crystal, case, functional, remark, result
"Si(111), with one Cl on each top Si atom", "etch step (*Si)SiCl3 → *SiCl + SiCl2(g) (SiCl2 leaving; once the site has reacted with 2 HCl), 1.15 nm² cell", RPBE//r2SCAN+rVV10, r2SCAN+rVV10 missed its lab check on barriers; includes the strain of a crowded layer, activation energy from an intermediate 0.41 eV
(0001) surface of α-quartz SiO2 with 9.7 F per nm², "etch step (*O)SiF3 + Cl(g) → *O• + SiClF3(g) (Cl• breaking the last Si-O back bond, from the Si side; once the site has reacted with 1 HF), 1.44 nm^2 surface supercell", HSE06-D3(BJ)//r2SCAN+rVV10 with a CCSD(T) cluster correction, this method missed its lab check on barriers; semilocal DFT tends to lower or remove radicals' barriers, "intrinsic activation energy (relative to the adsorbed reactant) 2.06 eV; E_a,rev (from the adsorbed products) 0.66 eV; max_(i<j) (E_j − E_i) along the reaction path, including desorption 2.06 eV"
otherwise clean Ge(001)-2×1, "reaction NH* → N* + H* (decomposition of an adsorbed fragment; the group's H moves to a surface Ge atom that is bonded to its site) bridging neighbouring atoms of two dimers in one row (Ge and Ge), 2.56 nm² cell", RPBE//r2SCAN+rVV10, r2SCAN+rVV10 missed its lab check on barriers; the surface rearranged as it relaxed, "activation energy E_a 2.28 eV; reverse barrier height E_b,rev 1.26 eV"
β-Si3N4(0001) surface with 6.0 OH groups and 6.0 NH groups per nm², "etch step (*N)2(*NH)Si(OH) + HF(g) + NH3(g) → (*N)2(*NH)SiF + H2O(g) + NH3(g) (HF replacing OH, with NH3 as the proton's relay), supercell cross-section 1.50 nm²", rev-vdW-DF2//r2SCAN+rVV10, "r2SCAN+rVV10 missed its lab check on barriers; a higher saddle may lie on the way; a lower path may exist; a proton is already shared or passed in the adsorbed state; the saddle covers only a later part of the step; the surface is metastable, as it has a lower form", energy barrier from the adsorbed reactants to the transition state 1.43 eV